First-principles data

Calculations on a Zn atom (bonded to 4 O; 3.24 Å from the defect) at interstitial H (charge -1; as a hydroxyl; nearest metals Zn at 2.4 Å, Zn at 2.4 Å, Zn at 2.5 Å, Zn at 2.6 Å and Ga at 2.7 Å) in gallium zinc oxide (amorphous, 1 Ga per 1 Zn) with r2SCAN (remark: such values missed their lab check; a learned potential made the glass; metals trap two of the electrons; includes a lasting rearrangement of the glass) yield a ⁶⁷Zn C_Q of -15.3 MHz and an electric field gradient asymmetry parameter of 0.04.

Calculations on gaseous Zn(NiPr2) (name: (diisopropylamido)zinc) with binary-encounter-Bethe (BEB) theory on G0W0 levels//ωB97X-D3(BJ) (remark: not checked against measurements) yield a Maxwellian EII rate coefficient at kT_e = 2 eV of 1.1e-15 m³/s, a Maxwellian EII rate coefficient at kT_e = 3 eV of 6.4e-15 m³/s, a Maxwellian EII rate coefficient at kT_e = 5 eV of 3.5e-14 m³/s and a Maxwellian EII rate coefficient at kT_e = 10 eV of 1.7e-13 m³/s.

With rev-vdW-DF2, we obtain for the reaction Ir(C2H4)2(acac)* → Ir(CH3C(O)CC(CH3)O)(C2H4)2* + H* on Ir(111) precovered with 5.6 CO per nm² (1.61 nm² cell, acac: acetylacetonate) (remark: this method missed its lab check on clean surfaces' barriers; the barrier may be too high, as the path starts above the reactants' lowest state) a reaction barrier measured from the adsorbed reactant of 0.92 eV and an E_TS − E(gas-phase reactant) of -0.69 eV.

With HSE06, we obtain for hydrogen interstitial close to the amorphous Al2O3/amorphous SiO2 interface (on the a-SiO2 side, 4.3 Å from interface 2, bonds: 1 O at charge +1, 1 Si at charge -1) (remark: one site in one model) a net magnetic moment (spin only) in charge state -1 of 0.00 μ_B, a closest-neighbor bond length of the H atom, to Si, charge state -1 of 1.476 Å and a partial charge of the hydrogen atom from intrinsic atomic orbitals, charge state -1 of -0.21 e.